With B3LYP-D4/C-PCM with no outer waters, we obtain for aqueous [ScF3(H2O)3] (octahedral, singlet) a Sc–F bond length of 1.938 angstrom and a r(Sc–O_water) of 2.267 angstrom.